Crystal & Space group & Functional & Calculated E_gap [eV] \\
\hline
Hf₃As & No. 15 & hybrid DFT (HSE06) & 0.00 \\